Computed values

Calculations on ZrTi₂Bi (Cmcm, no. 63) with r²SCAN+rVV10 yield a ΔEf of -0.34 eV per atom.
With r²SCAN+rVV10, we obtain for Sr2Sn (Pnma) a shear modulus of 17 GPa and a Young modulus of 41 GPa.
With r2SCAN, we obtain for Y₅Pd₂In₄ (Pbam, no. 55) a mean atomic volume of 24.4 Å^3/atom.
Calculations on pyrochlore Tm₂Sn₂O₇ with HSE06, without spin-orbit coupling (remark: 4f levels left out) yield a calculated photodiode band gap of 4.50 eV.
Calculations on Mg₂ZnBN₃ (P6₃/mmc, no. 194) with strained cells' levels (r²SCAN, without spin-orbit coupling) yield an electron deformation potential of 3.0 eV.
With r2SCAN, we obtain for ZrVC₂ (R3̄m, no. 166) a mean atomic volume of 10.9 Å^3/atom.
With DD-r²SCANH with spin-orbit coupling, we obtain for CuGaI₄ (P4̄2c, no. 112) a calculated band gap of 3.06 eV.
With r2SCAN, we obtain for Li4ScPd3 (Immm) a shear modulus of 23 GPa and a Young modulus of 61 GPa.
Calculations on a (101̄4) slab of Ba₂Mn₂Bi₂O (P6₃/mmc, no. 194) with r2SCAN yield a surface energy per unit area of 0.86 J m-2.
With r2SCAN, we obtain for Pr₃Ni₄Ga₂ (C2/m, no. 12) (remark: 4f moments left out) a net magnetization of 0.00 μB per atom.
Calculations on BaNb₂O₆ (Pbam, no. 55) with HSE06 yield a high-frequency dielectric constant of 4.50, a lowest optical phonon frequency ω_opt(Γ) of -23 1/cm and a highest phonon frequency at Γ with the non-analytical term correction of 868 1/cm.
Calculations on Ag₅Au₄Zn₂ (P2/m, no. 10) with r2SCAN yield a shear modulus of 28 GPa and a Young modulus of 77 GPa.
Calculations on Pb₂La₄Cl₃ (P3̄m1, no. 164) with PBEsol yield a logarithmic average frequency of the Eliashberg function α²F(ω) with spin-orbit effects of 9.8 meV, a London magnetic penetration depth of the defect-free crystal with spin-orbit coupling (SOC) of 139 nm, a clean-limit coherence length with SOC of 1032 nm and an electron–phonon coupling constant times mean square phonon energy, including spin–orbit coupling of 62 meV².
Calculations on ordered InSb₀.₈₇₅As₀.₁₂₅ (F4̄3m, no. 216) with r2SCAN yield a thermal-conductivity-weighted median phonon mean free path at 300 K from r2SCAN BTE calculations of 279.5 nm and a four-phonon contribution to the total scattering rate of heat-carrying phonons at 300 K (BTE, r2SCAN) of 17.0 %.
With r2SCAN, we obtain for olivine-type Mg₂SnSe₄ a crystal density of 4.52 g cm⁻³, an energy relative to competing phases of 5 meV/atom and a cohesive energy (E_coh) of 3.42 eV per atom.
Calculations on ordered Hg₀.₈Zn₀.₂Se (R3m, no. 160) with HSE06 (remark: without spin-orbit coupling) yield a calculated band gap of 0.10 eV.
With Boltzmann equation in r²SCAN+U, we obtain for Na5Co3F12 (P-62m) (remark: without scattering by electrons or spins; metallic, and in good metals electrons carry most of the heat; the lattice part leaves out scattering by electrons, so may be too high) a maximum-to-minimum directional phonon thermal conductivity ratio at 300 K from r²SCAN+U of 2.52, a lattice thermal conductivity along the least conductive direction at 300 K (r2SCAN+U) of 1.34 W/(m·K) and a Tr(κph)/3 at 300 K from the phonon Boltzmann equation at the r2SCAN+U level of 2.03 W/(m·K).
With r2SCAN, we obtain for a (001) slab of AgCdAlTe₃ (C222, no. 21) an E_vac − E_VBM of 5.23 eV.
Calculations on Cu2HgSnSeS3 (Cm) with r2SCAN yield a crystal density of 5.84 g cm⁻³, an energy relative to competing phases of 27 meV/atom and a cohesive energy (E_coh) of 3.22 eV per atom.
With r²SCAN with independent particles and HSE06's gap, we obtain for InGa₂AlO₆ (C2/c, no. 15) a constringence of 39.7, a polarization anisotropy of the absorption onset of 0.62 eV, a high-frequency dielectric constant ε∞ in the independent-particle approximation of 3.40, a photovoltaic efficiency limit for an absorber thickness of 500 nm of 0.1 % and an absorption coefficient at 589 nm of 0.00 per μm.
Calculations on MgBeSi2P4 (I-4) with Boltzmann equation in r²SCAN yield an off-diagonal fraction κOD/κL at 300 K (BTE, r2SCAN) of 0.25 %, a ratio of κL in the most conductive direction to that in the least conductive at 300 K (Boltzmann transport, r²SCAN) of 1.03, a lattice thermal conductivity along the least conductive direction at 300 K (BTE, r2SCAN) of 35.90 W/(m·K), an average phonon linewidth-to-frequency ratio at 300 K from the Boltzmann transport equation with r2SCAN of 0.41 % and an average lattice thermal conductivity at 300 K (r2SCAN) of 36.26 W/(m·K).
Calculations on Dy₃CrO₆ (R3̄, no. 148) with r²SCAN+U yield a ΔEf of -3.60 eV per atom.
With r2SCAN, we obtain for a (110) slab of ScMg₂Zn (F4̄3m, no. 216) an electron work function of 3.90 eV.
Calculations on Sc₂Fe₃Ir (R3̄m, no. 166) with r2SCAN yield a bulk elastic modulus of 145 GPa.